Calculations on tetragonal TlPO3 (P-421c) with DFT-r2SCAN yield a net moment of 0.0 μB/atom.

With r2SCANh, we obtain for rocksalt MgS (Fm-3m) a net moment of 0.0 μB/atom.

Calculations on orthorhombic YTa2N4 (Cmcm) with DFT-PBEsol yield a net moment of 0.0 μB/atom.

With r2SCAN+U+rVV10, we obtain for β-CrPO4 a net moment of 0.0 μB/atom.

With DFT-r2SCAN, we obtain for InB3O6 (R3) a net moment of 0.0 μB/atom.

Calculations on rhombohedral Bi6SbO12 (R-3) with DFT-r2SCAN yield a net moment of 0.0 μB/atom.

With DFT-HSE06, we obtain for tetragonal CrZr8Ge7O32 (I-4) (remark: the magnetic order is undecided) a net moment of 0.0 μB/atom.

Calculations on cubic ScNi2Al (Fm-3m) with r2SCAN+rVV10 yield a net moment of 0.0 μB/atom.

With DFT-r2SCAN, we obtain for rhombohedral TlBS2 (R-3m) a net moment of 0.0 μB/atom.

Calculations on orthorhombic BiAlO4 (Cmmm) with DFT-r2SCAN yield a net moment of 0.0 μB/atom.

With DFT-r2SCAN, we obtain for orthorhombic BaIrGa3 (Imma) a net moment of 0.0 μB/atom.

With r2SCAN+rVV10, we obtain for CaH (P4/nmm) a net moment of 0.0 μB/atom.

With r2SCAN+rVV10, we obtain for Na2BaSi2O6 (P21) a net moment of 0.0 μB/atom.

Calculations on monoclinic KGdPdO3 (C2/m) with DFT-HSE06 yield a net moment of 0.0 μB/atom.

Calculations on trigonal Bi7GaGe8Te20 (P3m1) with DFT (LDA) yield a net moment of 0.0 μB/atom.

With DFT-r2SCAN, we obtain for tetragonal Ra3Sn2O7 (I4/mmm) a net moment of 0.0 μB/atom.

Calculations on tetragonal Pr2VO4(AsO4) (I-4m2) with DFT-r2SCAN (remark: 4f moments left out) yield a net moment of 0.0 μB/atom.

Calculations on Li16Mn7TiTe8O48 (R3) with r2SCAN+U yield a net moment of 0.3 μB/atom.

Calculations on tetragonal Nb2OsB2 (P4/mnc) with DFT-PBEsol yield a net moment of 0.0 μB/atom.

With r2SCAN+rVV10, we obtain for triclinic Ag16In15NbTe24Se8 (P1) (remark: the magnetic order is undecided) a net moment of 0.0 μB/atom.

With DFT-r2SCAN, we obtain for tetragonal NbBe4 (I4/mmm) a net moment of 0.0 μB/atom.

With r2SCAN+rVV10, we obtain for tetragonal In2AlP3 (I-4m2) a net moment of 0.0 μB/atom.

Calculations on RbTlSe3 (P21/c) with r2SCANh yield a net moment of 0.0 μB/atom.

With r2SCAN+U, we obtain for triclinic La4NiMnTi2O12 (P-1) a net moment of 0.0 μB/atom.

With r2SCANh, we obtain for tetragonal In2AsP (P-4m2) a net moment of 0.0 μB/atom.

With DFT-r2SCAN, we obtain for Gd7Ni8SbO16 (P-1) (remark: the magnetic order is undecided) a net moment of 1.3 μB/atom.

With HSE06+D3, we obtain for monoclinic Bi3SbTe6 (P21/m) a net moment of 0.0 μB/atom.

Calculations on orthorhombic NaP (P212121) with r2SCAN+rVV10 yield a net moment of 0.0 μB/atom.

With DFT-r2SCAN, we obtain for Ti2InN MAX phase a net moment of 0.0 μB/atom.

Calculations on tetragonal PbSe2 (I4/mcm) with DFT-r2SCAN yield a net moment of 0.0 μB/atom.

Calculations on SmCrO4Br (C2/m) with r2SCAN+rVV10 (remark: 4f moments left out) yield a net moment of 0.0 μB/atom.

Calculations on Mg3PdCu (Cmcm) with DFT-PBEsol yield a net moment of 0.0 μB/atom.